crystal  case  method  remark  ΔE_bulk of the parent phase relative to the m-phase (P21/c) [meV per cation]
free-standing ZrO2 slab (parent phase: polar orthorhombic Pca21, orientation: (001), cation layers: 6)  polar along c, unpassivated, lateral cell optimized, areas and face polarities as cut  r2SCAN on r2SCAN+rVV10 geometries  not checked against measurements  50.0
isolated slab with 3 metal-atom layers built from bulk P42/nmc Hf0.5Zr0.5O2 in the (100) orientation  3.6 x 3.6 x 5.2 Å reference cell for hkl, interleaved Hf and Zr planes, uncovered surfaces  LDA on r2SCAN+rVV10 geometries  not checked against measurements  84.5
free-standing HfO2 slab (parent phase: polar orthorhombic Pca21, orientation: (011), cation layers: 3)  bulk polarization along c, pristine surfaces, named by the polarization of the unrelaxed slab  PBEsol on r2SCAN+rVV10 geometries  not checked against measurements  60.0